## tetragonal ZrSiO4 (zirconium(IV) silicate) (I41/amd, No. 141), Mn-for-Si substitution
DD-RSH-CAM results
remark: less sure for a partly filled d or f shell; the carriers may be the host's own; a charge may not be stable; this method missed its lab check
transition level above valence band (+3/+1): 0.71 eV
transition level below conduction band (+3/+1): 7.28 eV